Computed values

MACE-MPA-0 (machine-learned potential) run on Ga4AlP5 in I-4 finished: formation energy from the elements = -0.47 eV atom⁻¹
rVV10 run on MgPd6Au in P4/mmm (remark: doubtful: it includes the strain energy of another functional's geometry) finished: formation energy from the elements = -0.22 eV atom⁻¹
PBE run on TiSTe in P-6m2 (remark: doubtful: it includes the strain energy of another functional's geometry) finished: formation energy from the elements = -0.84 eV atom⁻¹
PBE run on BaAg2Se2 in I4/mmm finished: formation energy from the elements = -0.88 eV atom⁻¹
r2SCAN run on ZrTiSiGe in Pmmm finished: formation energy from the elements = -0.52 eV atom⁻¹
PET-OMAD-S (machine-learned potential) run on Ga2PAs in P3m1 finished: formation energy from the elements = -0.34 eV atom⁻¹
AM05 run on SiO2 in Cmcm finished: formation energy from the elements = -2.70 eV atom⁻¹; vs experimental value: SiO2 (phase not stated): formation enthalpy -3.147 eV/atom (298.15 K, solid)
PBEsol run on wurtzite GaAs in P63mc finished: formation energy from the elements = -0.31 eV atom⁻¹; vs experimental value: GaAs (F-43m): formation enthalpy -71 kJ/mol (298 K)